First-principles data

| formula | symmetry | theory | remark | energy of mixing ΔE_mix (reference states: RhSn2 and RhPb2, both in space group I4/mcm) [meV per atom] |
|---|---|---|---|---|
| RhSnPb | Ima2, #46 | OFR2 | doubtful: it includes the strain energy of another functional's geometry | 18.07 |